Computed values

compound & system & theory & remark & quadrupole coupling C_Q of ⁶⁷Zn [MHz] & field-gradient asymmetry η \\
\hline
amorphous phase of InGaZnO₄ (3 K/ps quench) & Zn atom (neighbours O at 1.93, 1.95 and 2.10 Å; H at 1.60 Å; nearest metal Ga at 2.78 Å; 1.6 Å from the defect) at interstitial H (charge -1; as H on metal; nearest metals Zn at 1.6 Å, Ga at 2.0 Å, Zn at 2.2 Å, Zn at 2.8 Å and Ga at 2.9 Å) & r2SCAN meta-GGA & such values missed their lab check; a learned potential made the glass; usually not the lowest form at this charge & 34.4 & 0.38 \\